compound	symmetry	system	method	remark	result
Cs3PS3	R3m	-	SevenNet-l3i5 (machine-learned potential)	without LO-TO splitting	top optical phonon 380 cm⁻¹
BaCaBiBr	R-3m	-	DFT (r2SCAN)	-	lattice constant a 5.304 Å; lattice constant c 39.27 Å; density 4.856 g/cm³; mean distance to the nearest neighbour 3.240 Å; mean distance from Ca to its 4 nearest neighbours 3.222 Å
Al3PtHf3Si2	P-62m	-	TPSS	-	volume 17 Å³ per atom
Al2ZnAuLa	I-4m2	-	DFT (PBEsol)	-	resistivity at 300 K 19 μΩ cm
Cd2MgS3	P-3m1	-1.5% biaxial strain in the (0001) plane	DFT (PBEsol)	without LO-TO splitting	top optical phonon 326 cm⁻¹
Zn2SeTe	I-42d	-	DFT (r2SCAN)	-	volume 26 Å³ per atom
Al3BP4	Amm2	-	DFT (r2SCAN)	-	energy of formation -0.5 eV per atom
W3Nb2Zr	P4/mmm	on the lattice of MoNb2W3	SCAN+rVV10	-	calculated band gap 0.0 eV
Cu2CoSrO4	P4/mmm	-	hybrid DFT (HSE06)	-	net moment 0.3 μB per atom
Sn7C	Amm2	-	DFT (PBEsol)	-	density of states within about 0.2 eV of the Fermi level 0.298 states/eV per atom
GaAg2Ce	Fm-3m	-	PBEsol+D3	-	volume 20 Å³ per atom
Zn4HgTe5	I-4m2	at 6 GPa	Stillinger-Weber (force field)	without LO-TO splitting	top optical phonon 299 cm⁻¹